We ran r2SCAN+rVV10 on neutral W on the Se site (site 1 of 3) in WMo<sub>3</sub>Se<sub>6</sub>Te<sub>2</sub> (Imm2, no. 44) (24-atom cell, from the pure elements) and found that its defect formation enthalpy ΔH<sub>f</sub> is 6.07 eV.

We ran BLYP on a neutral Ti vacancy defect (site 3 of 3) in Ti<sub>4</sub>VO<sub>8</sub> (titanium vanadium oxide) (C2/m, no. 12) (26-atom cell, from the pure elements) (remark: doubtful: it includes the strain energy of another functional's geometry) and found that its defect formation enthalpy ΔH<sub>f</sub> is 2.98 eV.

When a neutral Bi vacancy in Mg2AlBiO6 (R3) (40-atom cell, from the pure elements) is calculated with DFT-r2SCAN, the defect formation enthalpy ΔH<sub>f</sub> is 9.29 eV.

When neutral Ir on the Ti site in Ti-Ta-Ir compound TiTaIr<sub>2</sub> (P4/mmm, no. 123) (32-atom cell, from the pure elements) is calculated with DFT-HSE06 (remark: doubtful: it includes the strain energy of another functional's geometry), the defect formation enthalpy ΔH<sub>f</sub> is 0.91 eV.

When neutral Co on the Zr site in Sc-Zr-Co compound Sc<sub>2</sub>ZrCo<sub>3</sub> (P-3m1, no. 164) (36-atom cell, from the pure elements) is calculated with DFT-r2SCAN, the defect formation enthalpy ΔH<sub>f</sub> is 1.69 eV.

We ran vdW-DF3-opt2 on neutral Cu on the Si site in LaCu<sub>2</sub>GeSi (I4mm, no. 107) (25-atom cell, from the pure elements) (remark: doubtful: it includes the strain energy of another functional's geometry) and found that its defect formation enthalpy ΔH<sub>f</sub> is 1.28 eV.

When neutral Si on the Mg site in BaMg<sub>2</sub>AgSi (barium magnesium silver silicide) (I4mm, no. 107) (25-atom cell, from the pure elements) is calculated with DFT-HSE06 (remark: doubtful: it includes the strain energy of another functional's geometry), the defect formation enthalpy ΔH<sub>f</sub> is 0.42 eV.

We ran PET-OMat-S (machine-learned potential) on a neutral As vacancy defect in AlB<sub>2</sub>P<sub>2</sub>As (Cmc2<sub>1</sub>, no. 36) (72-atom cell, from the pure elements) and found that its defect formation enthalpy ΔH<sub>f</sub> is 2.60 eV.